hexagonal-diamond germanium; B3PW91 (remark: doubtful: the step to a band edge, which was taken from another method's bands, may not hold here); computed band gap: 0.00 eV
In2AsP in P-4m2, +2% uniaxial strain along [001], other dimensions held; PET-OMAD-S (machine-learned potential); lowest optical phonon at the zone centre (negative if imaginary): 60.30 cm⁻¹
CdZnBr4, 2D sheet, on the lattice of CdZnCl4; HSE06; electron affinity: 2.79 eV
WMoS2Se2 in P-6m2; r2SCAN+D3(BJ) (remark: doubtful); static permittivity: 12.2
ScLuO3 in P3m1; SevenNet-0 (machine-learned potential); lowest optical phonon at the zone centre (negative if imaginary): 133.6 cm⁻¹
Ga4PAs2Sb in Amm2, -1% uniaxial strain along [010]; PBE; computed band gap: 0.00 eV
In2GaAlSb4 in P-4m2, +3% uniaxial strain along [001]; PBE+D3(BJ); energy relative to the unstrained cell: 3.925 meV/atom; uniaxial stress, positive in tension: 1.320 GPa
SrHfO3 in Pm-3m, at 20 GPa; r2SCAN (remark: doubtful); hole mass (harmonic mean over directions): 1.165 m_e
YHf2Zr in Pmm2, +1.2% uniaxial strain along [001]; PET-MAD-S 1.6 (machine-learned potential); lowest optical phonon at the zone centre (negative if imaginary): 73.12 cm⁻¹
Na2TaNbO6 in P4mm; SevenNet-l3i5+D3(BJ) (machine-learned potential) (remark: without LO-TO splitting); top optical phonon: 875 cm⁻¹
LiLaRu2O6 in P4/mmm, at 10 GPa; PBE; density of states within about 0.2 eV of the Fermi level: 0.674 states/eV per atom
Zr3Ag3Sn2 in P4mm; LDA; energy of formation: -0.30 eV per atom